{"formula": "Cd4SeS2Te", "sg": "Cm, #8", "xc": "HSE06@PBE", "calculated energy gap [eV]": 1.2}
{"formula": "(110)-oriented Au5Y4La surface", "sg": "P4/mmm, #123", "case": "7.5 Å film", "xc": "HISS", "calculated energy gap [eV]": 0.0}
{"formula": "HgCd3Ca4Ge4", "sg": "I-42m, #121", "xc": "LAK", "calculated energy gap [eV]": 0.0}
{"formula": "(110)-oriented LaMg8 surface", "sg": "I4/mmm, #139", "case": "13.6 Å film", "xc": "HSEsol", "calculated energy gap [eV]": 0.0}